First-principles data

BiCl4Na (space group No. 2) by DFT (r2SCAN) => ε∞ 3.63, frequency of the lowest-lying optic mode at the zone centre 35 cm-1, highest Γ-point phonon frequency including LO–TO splitting 287 cm-1, mean infrared-active phonon frequency 53 cm-1
Al2As3Na3 (space group No. 59) by the Wannier-Mott model (on r2SCAN's masses and permittivity) => exciton radius in the hydrogenic Wannier-Mott model 17.9 Å, exciton binding energy in the hydrogenic Wannier model 0.055 eV